Computed values

ZrHfSn$_{2}$O$_{6}$ (space group P4/mmm) by LAK (remark: doubtful) => hole effective mass (harmonic mean over directions) 0.457 m₀
PtNiSi2 (space group Pm) by WC => N(E) within ~0.4 eV of E$_{F}$ 0.295 states/eV per atom
MoTe$_{4}$Br (space group P$\bar{1}$) by r²SCAN+D3(BJ) => maximum distance from Br to its first-shell neighbors 3.219 Å
ZnCdMg$_{2}$S$_{4}$ (space group Pm) by PBEsol => average electron effective mass 0.19 m₀
PbSnSTe (space group P2/m) by WC => calculated E$_{gap}$ 0.00 eV
KCrS2 (space group R-3m), -3.6% biaxial strain in the (0001) plane by r2SCAN => total magnetic moment per atom 0.75 Bohr magnetons per atom
Ti$_{2}$SiGe (space group Pmmm), (001) biaxial strain, ε = +0.5% by PBE => N(E) within ~0.2 eV of E$_{F}$ 0.611 states/eV per atom, strain energy per atom 0.457 meV per atom, half-trace of the in-plane stress tensor (compression negative) 0.887 GPa
SnTaScAs (space group Pmmn) by r2SCAN => D$_{calc}$ 8.236 g/cc, average nearest-neighbor distance 2.645 Å, a-axis lattice constant 3.565 Å, cell length b 5.593 Å, lattice parameter c 8.485 Å, average Sn-site bond length (6 nearest neighbors) 2.968 Å
Cu$_{2}$NiCo (space group Cmmm) by PBE => a-axis lattice constant 4.971 Å, cell length b 7.416 Å, lattice parameter c 2.483 Å, D$_{calc}$ 8.879 g/cc, average nearest-neighbor distance 2.483 Å
magnesium tin nitride (MgSnN$_{2}$) (space group P3m1) by PET-MAD-S 1.6 (machine-learned potential) => bulk modulus 126 GPa
Ni4Cd3Si3 (space group Pm) by PBEsol => E$_{form}$ -0.28 eV per atom
Ag2Cu2OS (space group Cmm2), -3% uniaxial strain along [100] by SevenNet-l3i5 (machine-learned potential) (remark: doubtful: it relaxed to a cell whose proportions differ from the given one's by over 8%) => V/N 18.3 A^3/atom
HZO (HfZrO$_{4}$) (space group P$\bar{4}$m2), under 9 GPa pressure by HSE06@PBE => calculated E$_{gap}$ 6.26 eV
Sn$_{3}$C$_{2}$Ge (space group I$\bar{4}$m2), uniaxial strain ε = +1% along [110] by PBEsol => strain energy per atom 0.488 meV per atom, uniaxial normal stress (compression negative) 1.023 GPa
barium manganese fluoride (BaMnF$_{4}$) (space group Cmc2$_{1}$) by PBE+U => total magnetic moment per atom 0.00 Bohr magnetons per atom
AlScY$_{2}$O$_{6}$ (space group P$\bar{6}$m2), (0001) biaxial strain, ε = +1% by MACE-MPA-0 (machine-learned potential) => V/N 13.1 A^3/atom
HgZn2O3 (space group P3m1) by MACE-MPA-0 (machine-learned potential) => V/N 14.2 A^3/atom
TiRbSSe (space group Pmm2), using the KTiSSe cell parameters by PBE => N(E) within ~0.2 eV of E$_{F}$ 0.596 states/eV per atom, mean magnitude of the group velocity on the Fermi surface 1.409 10⁵ m/s, degree of spin polarisation around E$_{F}$ 88.04 %, maximum site-projected spin moment 1.160 μB
zirconium monosulfide (ZrS) (space group P4/nmm) by LDA (VWN) => N(E) within ~0.2 eV of E$_{F}$ 0.653 states/eV per atom, mean magnitude of the group velocity on the Fermi surface 4.989 10⁵ m/s
Ge$_{2}$CO$_{2}$ (space group I$\bar{4}$m2), (001) biaxial strain, ε = +1% by LDA => V/N 11.5 A^3/atom
CrZrHfN$_{3}$ (space group I4mm) by PBEsol => directionally averaged resistivity–mean free path product 9.749 10⁻¹⁶ Ω m², basal-plane ρλ 7.573 10⁻¹⁶ Ω m², ρλ product along [001] 22.92 10⁻¹⁶ Ω m²
ZnCdMg$_{2}$O$_{4}$ (space group P3m1), (11$\bar{2}$0) biaxial strain, ε = +1% by PBEsol => strain component in the direction normal to (11$\bar{2}$0) -1.085 %
WTiSeTe3 (space group P3m1), at 2 GPa by LDA => V/N 22.3 A^3/atom
AlAgPtNi (space group F$\bar{4}$3m) by r2SCAN => N(E) within ~0.2 eV of E$_{F}$ 0.496 states/eV per atom, mean magnitude of the group velocity on the Fermi surface 6.032 10⁵ m/s
NbHfNO$_{3}$ (space group P2$_{1}$), (001) in-plane biaxial strain of -1.5%, no out-of-plane cell relaxation by PBEsol (remark: doubtful) => hole effective mass (harmonic mean over directions) 1.629 m₀
Sr2MnAlO6 (space group P4/mmm), on the lattice of Sr2MnFeO6 by revPBE => total magnetic moment per atom 0.24 Bohr magnetons per atom
NbSSe (space group R3m), (0001) biaxial strain, ε = -0.8% by GFN1-xTB (tight binding) => N(E) within ~0.2 eV of E$_{F}$ 1.410 states/eV per atom, mean magnitude of the group velocity on the Fermi surface 1.267 10⁵ m/s, strain energy per atom 0.605 meV per atom, half-trace of the in-plane stress tensor (compression negative) -0.946 GPa
Sn$_{3}$GeSi$_{2}$N$_{8}$ (space group Imm2), (010) biaxial strain, ε = -1.6% by PBEsol => a-axis lattice constant 5.880 Å, cell length b 6.122 Å, lattice parameter c 8.357 Å, D$_{calc}$ 6.590 g/cc, average nearest-neighbor distance 1.932 Å, smallest first-neighbour distance of silicon 1.848 Å
fluorite cadmium fluoride, (111) in-plane biaxial strain of +2%, no out-of-plane cell relaxation by PBE => strain energy per atom 5.337 meV per atom, half-trace of the in-plane stress tensor (compression negative) 3.539 GPa
Sr2Zr2SSe5 (space group Amm2) by PBE => D$_{calc}$ 4.675 g/cc, average nearest-neighbor distance 2.749 Å, a-axis lattice constant 6.371 Å, cell length b 7.072 Å, lattice parameter c 12.37 Å, average Sr-site bond length (12 nearest neighbors) 3.664 Å
SnTi$_{3}$ (space group Pm$\bar{3}$m), uniaxial strain ε = +0.75% along [001] by PBE (remark: without LO-TO splitting) => highest-frequency Γ mode without LO–TO splitting 240 cm^-1
vanadium(V) oxide (V$_{2}$O$_{5}$) (space group P$\bar{1}$) by PBEsol => a-axis lattice constant 4.276 Å, cell length b 6.544 Å, lattice parameter c 6.687 Å, D$_{calc}$ 3.340 g/cc, average nearest-neighbor distance 1.668 Å; vs experiment: V2O5 (orthorhombic, Pmmn): density 3.35 g/cm³ (theoretical density)